Computed values

Calculations on cation-codoped polar orthorhombic ZrO2 containing Gd (6.25% of cation sites) and Nb (6.25% of cation sites) (stress-free, one quasi-random Zr28Gd2Nb2O64 cell) with DFT (PBEsol) (remark: not checked against measurements) yield a lattice constant a of 5.266 Å, a lattice constant b of 5.065 Å and a lattice constant c of 5.085 Å.

With DFT-LDA, we obtain for polar orthorhombic (Pca21) HfO2 ((011) film at +2% biaxial strain) (remark: not checked against measurements) a lattice constant a of 5.286 Å, a lattice constant b of 4.981 Å and a lattice constant c of 5.013 Å.

In the lab, LaS (Fm-3m) shows a = 5.852 Å (fcc). Calculations on rock-salt LaS (Fm-3m) with RPBE (remark: without dispersion, so weakly bound layers or chains may lie too far apart) yield a lattice constant a of 5.931 Å.

Calculations on zinc blende AlN with Y on 33.3% of the cation sites (stress-free, one quasi-random Al32Y16N48 cell) with r2SCAN meta-GGA (remark: not checked against measurements) yield a lattice constant a of 4.658 Å.